Simulation summary

wurtzite AlN (P6<sub>3</sub>mc, hexagonal), Be<sub>Al</sub>, charge 0, spin 1/2, about C3v symmetry, nucleus: Al with 4 N at 1.89 to 1.91 Å, 4.97 Å from the atom with the most spin, mean of 3 alike
functional: HSE06
remark: the isotropic part lacks core polarization
²⁷Al Fermi contact coupling A<sub>iso</sub>: 1.69 MHz
²⁷Al dipolar hyperfine coupling b (A<sub>∥</sub> = a<sub>iso</sub> + 2b): 0.74 MHz